## the fcc Rh(111) / 4 atomic planes of CsCl-type NiAl(110) / fcc Rh(111) junction, listed from the bottom up, matched at 13:7:13 surface cells, strained by up to 1%, close-packed rows parallel, the two leads twinned
GGA-PBEsol results
remark: the same calculation in r2SCAN missed its lab check; an idealized interface
work of adhesion W_ad of the interface between NiAl and the top Rh layer: 4.34 J/m2

## the hcp Ti(0001) / C11b MoSi2(110) junction, listed from the bottom up, matched at 7:3 surface cells, strained by up to 0.5%, each crystal's close-packed rows turned from the last one's by 19°
RPBE results
remark: the same calculation in r2SCAN missed its lab check; an idealized interface
W_ad (MoSi2 on Ti): 3.56 J/m2

## coincidence interface of Mo(001) with TiN(001), near-coincidence 8:9 cell, rotated through 45°, TiN layer under -0.7% and -0.7% in-plane strain
RPBE results
remark: the same calculation in r2SCAN missed its lab check; an idealized interface; a lower structure may exist
adhesion work: 1.66 J/m2
work of separation for cleavage at the interface, each surface retaining its interfacial atoms: 1.75 J/m2

## hcp Ru(0001) / Ir2Si-terminated MnP-type IrSi(101) junction, lowest layer listed first, 12 and 3 surface cells matched, strain within 2.1%, close-packed rows parallel
RPBE results
remark: the same calculation in r2SCAN missed its lab check; an idealized interface
W_ad (IrSi on Ru): 3.13 J/m2

## HCP Ru(0001)–FCC Al(111) contact, stacking listed from the bottom, up to 2.2% strain, close-packed rows aligned
GGA-PBEsol results
remark: the same calculation in r2SCAN missed its lab check; an idealized interface
work of adhesion between the lower Ru and the upper Al: 5.00 J/m2

## fcc Rh(111) / 4 atomic planes of W2N (fcc metal with ordered N in half of its octahedral holes)(001) / fcc Rh(111) junction, lowest layer named first, shared in-plane supercell holding 15:5:15 surface cells, peak strain 2%, angle between close-packed rows across the lower interface 4°, across the upper 4°, metal on both sides oriented alike
RPBE results
remark: the same calculation in r2SCAN missed its lab check; an idealized interface; a layer is distorted or partly rebuilt; a lower structure may exist
work of adhesion W_ad of the interface between W2N and the top Rh layer: 3.39 J/m2

## MoSi2/TaN/MoSi2 heterostructure with C11b (110) leads and a rocksalt (111) spacer that is N-terminated and 7 atomic planes thick, bottom-to-top order, 3:7:3 commensurate interface supercell (surface cells per layer), max. strain 3.3%, layer-to-layer twist of close-packed rows 19°, then 19°
r²SCAN results
remark: this method missed its lab check; an idealized interface
work of adhesion between TaN and upper MoSi2: 1.10 J/m2

## the fcc Cu(111) / 4 atomic planes of hcp Re(0001) / fcc Cu(111) junction, listed from the bottom up, matched at 16:13:16 surface cells, strained by up to 1.1%, each crystal's close-packed rows turned from the last one's by 14° then 14°, the two leads aligned
GGA-PBEsol results
remark: the same calculation in r2SCAN missed its lab check; an idealized interface
W_ad of the Re/upper Cu interface: 3.54 J/m2

## Ru(0001)/LaSi2(100) junction between hcp Ru and ThSi2-type LaSi2, stack order bottom → top, 30:3 coincidence-lattice match, strained by at most 1.5%, twist angle 26° between consecutive crystals' close-packed rows
r²SCAN results
remark: this method missed its lab check; an idealized interface
W_ad (LaSi2 on Ru): 2.94 J/m2

## bcc Nb(110) / bcc W(110) junction, stacking listed from the bottom, up to 2.1% strain, close-packed rows aligned
r²SCAN results
remark: this method missed its lab check; an idealized interface
work of adhesion between the lower Nb and the upper W: 6.06 J/m2

## Ta-terminated rock-salt TaN(111) / L12 Al3Sc(111) junction, stack order bottom → top, 13:4 coincidence-lattice match, strained by at most 1.6%, twist angle 14° between consecutive crystals' close-packed rows
GGA-PBEsol results
remark: the same calculation in r2SCAN missed its lab check; an idealized interface
W_ad (Al3Sc on TaN): 3.69 J/m2